Simulation summary

Task: estimate the RPA@r2SCAN result for cubic PdAuCa2 [Fm-3m].
Answer: formation energy -0.68 eV/atom

Task: estimate the DFT-PBEsol result for tetragonal BeCN2 [I-4m2] (under uniaxial strain of +1% in the [001] direction).
Answer: lowest optical phonon at the zone centre (negative if imaginary) 356.5 cm⁻¹ and lattice thermal conductivity across the c axis at 300 K 66.41 W/(m K)